First-principles data

ThBaRb₂Te₄ in #10 / PET-OMat-S+D3(BJ) (machine-learned potential) / Voigt–Reuss–Hill shear modulus: 13.43 GPa / Hill Young's modulus EH: 34.07 GPa / ν (Hill average): 0.268 / polycrystalline longitudinal sound velocity: 2.849 km s⁻¹ / shear sound speed (polycrystalline): 1.603 km s⁻¹ / θD^el: 153.1 K
ordered ZnS₀.₅Se₀.₂₅Te₀.₂₅ in #121 / MACE-MPA-0 (machine-learned potential) / Voigt–Reuss–Hill shear modulus: 26.26 GPa / Hill Young's modulus EH: 68.24 GPa / single-crystal elastic constant C11: 76.61 GPa / single-crystal elastic constant C12: 45.34 GPa / single-crystal elastic constant C13: 45.92 GPa / single-crystal elastic constant C33: 82.72 GPa
ZnPtSr₂N in #123 / MACE-MPA-0 (machine-learned potential) / Voigt–Reuss–Hill shear modulus: 23.91 GPa / Hill Young's modulus EH: 61.53 GPa / single-crystal elastic constant C11: 72.90 GPa / single-crystal elastic constant C12: 10.53 GPa / single-crystal elastic constant C13: 38.49 GPa / single-crystal elastic constant C33: 169.9 GPa
Cu₈SF₆ in #148 / PBEsol / Voigt–Reuss–Hill shear modulus: 5.71 GPa / Hill Young's modulus EH: 16.67 GPa / single-crystal elastic constant C11: 85.57 GPa / single-crystal elastic constant C12: 55.96 GPa / single-crystal elastic constant C13: 64.32 GPa / single-crystal elastic constant C33: 74.30 GPa
ordered Sn₀.₅Ge₀.₅As in #8 / rVV10 / Voigt–Reuss–Hill shear modulus: 21.73 GPa / Hill Young's modulus EH: 54.08 GPa / highest phonon frequency at q = 0 for the cell used in the calculation: 248.0 cm⁻¹ / ΔE_mix vs. C2/m GeAs and C2/m SnAs: 12.79 meV/atom / ν (Hill average): 0.244
BaSr3Au2O4I2 in Cm / MACE-MPA-0 (machine-learned potential) / Voigt–Reuss–Hill shear modulus: 13.09 GPa / Hill Young's modulus EH: 35.42 GPa / highest phonon frequency at q = 0 for the cell used in the calculation: 516.7 cm⁻¹ / ΔE_mix vs. R3̄m Ba₂AuO₂I and R3̄m Sr₂AuO₂I: 6.032 meV/atom / ν (Hill average): 0.353 / polycrystalline longitudinal sound velocity: 3.157 km s⁻¹
GaB₂P₂Sb in #156 / SevenNet-l3i5 (machine-learned potential) / Voigt–Reuss–Hill shear modulus: 54.98 GPa / Hill Young's modulus EH: 136.6 GPa / single-crystal elastic constant C11: 147.1 GPa / single-crystal elastic constant C12: 46.97 GPa / single-crystal elastic constant C13: 47.41 GPa / single-crystal elastic constant C33: 232.6 GPa
beta-Ag₂Se / PBEsol / Voigt–Reuss–Hill shear modulus: 15.67 GPa / Hill Young's modulus EH: 43.87 GPa / ν (Hill average): 0.399 / polycrystalline longitudinal sound velocity: 3.304 km s⁻¹ / shear sound speed (polycrystalline): 1.353 km s⁻¹ / θD^el: 170.7 K; vs experimental value: Debye temperature 141 K (298 K)
D019 Mg₃Y / PET-OMAD-S (machine-learned potential) / Voigt–Reuss–Hill shear modulus: 24.34 GPa / Hill Young's modulus EH: 60.59 GPa / single-crystal elastic constant C11: 73.79 GPa / single-crystal elastic constant C12: 30.70 GPa / single-crystal elastic constant C13: 15.17 GPa / single-crystal elastic constant C33: 86.17 GPa
RhNiBaP₂ in #119 / MACE-MPA-0 (machine-learned potential) / Voigt–Reuss–Hill shear modulus: 34.13 GPa / Hill Young's modulus EH: 87.69 GPa / single-crystal elastic constant C11: 133.9 GPa / single-crystal elastic constant C12: 37.96 GPa / single-crystal elastic constant C13: 47.54 GPa / single-crystal elastic constant C33: 86.42 GPa
K₂Ca₂SbBi in #99 / SevenNet-0 (machine-learned potential) / Voigt–Reuss–Hill shear modulus: 6.46 GPa / Hill Young's modulus EH: 17.10 GPa / single-crystal elastic constant C11: 24.70 GPa / single-crystal elastic constant C12: 14.42 GPa / single-crystal elastic constant C13: 10.71 GPa / single-crystal elastic constant C33: 25.37 GPa
BiSeO in #139 / PBEsol / Voigt–Reuss–Hill shear modulus: 19.99 GPa / Hill Young's modulus EH: 55.22 GPa / single-crystal elastic constant C11: 131.8 GPa / single-crystal elastic constant C12: 78.77 GPa / single-crystal elastic constant C13: 43.17 GPa
GaAuZr₂ in #139 / PET-OMat-S (machine-learned potential) / Voigt–Reuss–Hill shear modulus: 28.54 GPa / Hill Young's modulus EH: 79.16 GPa / single-crystal elastic constant C11: 158.9 GPa / single-crystal elastic constant C12: 77.26 GPa / single-crystal elastic constant C13: 105.7 GPa / single-crystal elastic constant C33: 162.3 GPa
VTa4NbC6 in P-3m1 / PET-OMAD-S (machine-learned potential) / Voigt–Reuss–Hill shear modulus: 161.1 GPa / Hill Young's modulus EH: 409.0 GPa / single-crystal elastic constant C11: 501.0 GPa / single-crystal elastic constant C12: 172.3 GPa / single-crystal elastic constant C13: 216.9 GPa / single-crystal elastic constant C33: 447.9 GPa
Rb2SeI4 in I4/mmm / SevenNet-0 (machine-learned potential) / Voigt–Reuss–Hill shear modulus: 3.10 GPa / Hill Young's modulus EH: 8.11 GPa / single-crystal elastic constant C11: 10.26 GPa / single-crystal elastic constant C12: 5.29 GPa / single-crystal elastic constant C13: 5.57 GPa / single-crystal elastic constant C33: 10.87 GPa
InPtCu₂ in #139 / PET-MAD-S 1.6 (machine-learned potential) / Voigt–Reuss–Hill shear modulus: 53.84 GPa / Hill Young's modulus EH: 143.4 GPa / single-crystal elastic constant C11: 197.4 GPa / single-crystal elastic constant C12: 129.1 GPa / single-crystal elastic constant C13: 117.0 GPa / single-crystal elastic constant C33: 167.6 GPa